Calculated properties

tetragonal Ni2BeSi (P4/mmm), neutral Si vacancy, 32 atoms per supercell by DFT (r2SCAN) → density of states within about 0.4 eV of the Fermi energy 0.477 states/eV per atom
Li2TiN2 (P-3m1) by DFT (LDA) (remark: doubtful: it includes the strain energy of another functional's geometry) → formation energy from the elements -1.37 eV/atom
Ga2TeS, Zn replacing Ga (next to 1 Ga, 1 S and 2 Te) in a sheet, site fraction 1/16 by GAM (remark: doubtful) → electron affinity (EA) 5.05 eV
TaNi3 (P63/mmc), neutral Ni vacancy, 24-atom cell, Ni-rich by mBEEF (remark: doubtful: it includes the strain energy of another functional's geometry) → formation enthalpy 2.05 eV
orthorhombic PtPdRb2O4 (Amm2), (010) facet, 7.3 Å slab by DFT (r2SCAN) → density of states within about 0.2 eV of the Fermi energy 0.734 states/eV per atom
tetragonal Al4Pd5Mg (P4/mmm), (110) facet, 8.6 Å slab by hybrid DFT (HSE06) → density of states within about 0.2 eV of the Fermi energy 0.329 states/eV per atom
monoclinic TaHf7C6N2 (Cm), neutral Ta-on-Hf antisite (site 6 of 7), 48 atoms per supercell by GAM → density of states within about 0.4 eV of the Fermi energy 0.222 states/eV per atom
tetragonal Ni6GeTe2 (I4mm), S replacing Te (8-fold site), site fraction 1/8 by DFT-PBEsol → density of states within about 0.4 eV of the Fermi energy 0.637 states/eV per atom